At the r²SCAN level, a phosphorus–vacancy defect pair (P_Si–Vac_Si) in β-silicon nitride (Cs-symmetric defect, net charge -3) (remark: further local modes may be missing) shows a bond length P-N (the shortest at the defect) of 1.502 Å and a net spin moment of 0 μB.